Computed values

AlMo2WC2 (P63/mmc) by DFT (r2SCAN) → N(E) within ~0.4 eV of EF 0.641 states/eV per atom
ordered In0.5Al0.25Ga0.25P0.5Sb0.5 (Cm) by TPSSh → computed direct band gap 0.932 eV